| Crystal | Symmetry | Method | Bulk modulus K [GPa] |
|---|---|---|---|
| Mn6RuPtC2 | P4/mmm, no. 123 | SevenNet-l3i5 (machine-learned potential) | 179 |